Computed values

interstitial In near a-SiO2 on a-InGaZnO4, model 2, 5.1 Å into the amorphous InGaZnO4 from interface 1, bonded to 5 O at charge +3; TASK (remark: one site in one model; shallow levels aren't counted; includes a wider rearrangement of the stack; the defect moves or rebonds away from this site); stable defect charge from VBM to CBM of amorphous InGaZnO4 3 e